Simulation summary

When the reaction AlH3(N(CH3)3)* → AlH3* + N(CH3)3* on Al-terminated RuAl(100) precovered with 1.9 dmbd per nm² (1.61 nm² cell, dmbd: 2,3-dimethylbutadiene) is calculated with r2SCAN+rVV10//rev-vdW-DF2 (remark: the same calculation in rev-vdW-DF2 missed its lab check on clean surfaces' barriers; only an estimate, as no saddle converged), the activation energy (Ea) relative to the adsorbed reactant state is 1.26 eV and the transition-state energy referenced to the vapor-phase reactant is -0.97 eV.